When a 2D slab of Mo2SeTe3 [C2/m, monoclinic] (1 layer) is calculated with vdW-DF-C09, the energy of cleavage is 0.44 J m-2.